DFT results

A complex of an arsenic-on-boron antisite defect and carbon replacing arsenic (AsB–CAs) in c-boron monoarsenide (charge state -1, C_3v symmetry) was studied in RPBE at r2SCAN's lattice (remark: the cell may be too small; may depend on the cell's size and k-points), where its mean distance from C to 3 B neighbours (for the defect's C) equals 1.645 Å.